{"formula": "intermetallic IrRh2Co2Ni3", "sg": "Fmmm", "xc": "r²SCAN", "calculated bandgap energy [eV]": 0.0}
{"formula": "intermetallic HfTa4Ir5(110) surface", "sg": "P4/mmm", "case": "6.1 Å slab", "xc": "HSE", "calculated bandgap energy [eV]": 0.0}
{"formula": "intermetallic MgTiTa(110) surface", "sg": "P4/nmm", "case": "4.6 Å slab", "xc": "r²SCAN", "calculated bandgap energy [eV]": 0.0}
{"formula": "intermetallic MgYHgTl(110) surface", "sg": "F-43m", "case": "10.2 Å slab", "xc": "HISS+SOC", "calculated bandgap energy [eV]": 0.0}
{"formula": "Zr2MoW3O16", "sg": "P1", "xc": "HSE", "calculated bandgap energy [eV]": 4.6}
{"formula": "magnesium rhodium silicide (MgRh2Si)", "sg": "Cmcm", "case": "(001)-oriented surface, 14.0 Å slab", "xc": "HISS", "calculated bandgap energy [eV]": 0.0}
{"formula": "cobalt nickel silicide (Co3Ni2Si5)", "sg": "P4/mmm", "case": "(110)-oriented surface, 5.9 Å slab", "xc": "GGA-PBEsol", "calculated bandgap energy [eV]": 0.0}
{"formula": "strontium lead oxide (SrPbO2)", "sg": "P4/mmm", "xc": "GGA-PBEsol", "remark": "doubtful: the gap is so narrow that the bands may be crossed or inverted", "calculated bandgap energy [eV]": 0.1}
{"formula": "barium strontium copper germanide (BaSrCuGe)", "sg": "R3m", "case": "(11-20)-oriented surface, 6.5 Å slab", "xc": "GGA-PBEsol", "calculated bandgap energy [eV]": 0.0}
{"formula": "intermetallic YSc2Al(110) surface", "sg": "P4mm", "case": "11.7 Å slab", "xc": "BEEF-vdW", "calculated bandgap energy [eV]": 0.0}
{"formula": "Rb2CdF2Cl2", "sg": "I4/mmm", "xc": "HISS", "calculated bandgap energy [eV]": 6.1}
{"formula": "intermetallic Rh5Ni(110) surface", "sg": "P4/mmm", "case": "5.7 Å slab", "xc": "HSE12", "calculated bandgap energy [eV]": 0.0}
{"formula": "Rb6Na2Au4Bi3Sb", "sg": "Cm", "xc": "HSE", "calculated bandgap energy [eV]": 1.1}
{"formula": "PbInPt2Ba2Ge4", "sg": "P4mm", "xc": "GGA-PBEsol", "calculated bandgap energy [eV]": 0.0}
{"formula": "Cd4Ba4P4BrCl3", "sg": "R3m", "xc": "HSE06+D3(BJ)", "calculated bandgap energy [eV]": 2.0}
{"formula": "Zn4CdS3Te2", "sg": "Imm2", "xc": "HISS+SOC", "calculated bandgap energy [eV]": 1.9}
{"formula": "RbSeS2", "sg": "P1", "xc": "HSE", "calculated bandgap energy [eV]": 2.0}
{"formula": "Ti3Ru2Cu", "sg": "P4/mmm", "xc": "r²SCAN", "calculated bandgap energy [eV]": 0.0}
{"formula": "Pt3VS2Se6", "sg": "Pm", "case": "two-dimensional structure, 2 ML", "xc": "HSE06+D3(BJ)", "remark": "doubtful", "calculated bandgap energy [eV]": 0.5}
{"formula": "Sc2SiTe", "sg": "R-3m", "case": "(10-10) surface, 5.7 Å film", "xc": "r²SCAN", "calculated bandgap energy [eV]": 0.0}
{"formula": "AsNO", "sg": "Cc", "xc": "DD-RSH-CAM", "calculated bandgap energy [eV]": 5.4}
{"formula": "CuAgGeSe3", "sg": "Cc", "xc": "HSE", "calculated bandgap energy [eV]": 0.5}
{"formula": "intermetallic HfAuAg(110) surface", "sg": "P4/mmm", "case": "9.9 Å slab", "xc": "HSE", "calculated bandgap energy [eV]": 0.0}
{"formula": "MgY3Pd2CuAl2", "sg": "Amm2", "case": "(110) surface, 7.5 Å film", "xc": "DFT-LDA", "calculated bandgap energy [eV]": 0.0}
{"formula": "Si3Ge2Sn", "sg": "Cm", "xc": "BLYP", "calculated bandgap energy [eV]": 0.3}
{"formula": "intermetallic SrMgAg5", "sg": "I-4m2", "xc": "HISS", "calculated bandgap energy [eV]": 0.0}
{"formula": "intermetallic CaPt2Ga2(100) surface", "sg": "I4/mmm", "case": "4.1 Å slab", "xc": "r²SCAN", "calculated bandgap energy [eV]": 0.0}
{"formula": "YNb2B6", "case": "(10-10) film, about 14 Å thick ({11-20} on the underlying hexagonal axes)", "xc": "GGA-PBEsol", "calculated bandgap energy [eV]": 0.0}
{"formula": "TiPdP", "sg": "Pnma", "xc": "HSE12s", "calculated bandgap energy [eV]": 0.0}
{"formula": "intermetallic Sc4TiIn5(110) surface", "sg": "P4/mmm", "case": "4.4 Å slab", "xc": "HISS", "calculated bandgap energy [eV]": 0.0}
{"formula": "intermetallic Hf2RuRh(110) surface", "sg": "Fm-3m", "case": "4.6 Å slab", "xc": "GGA-PBEsol", "calculated bandgap energy [eV]": 0.0}
{"formula": "MnGa2O4", "sg": "C2/m", "case": "(010) surface, 7.5 Å film", "xc": "PBEsol+DMFT", "remark": "not the ground state", "calculated bandgap energy [eV]": 2.6}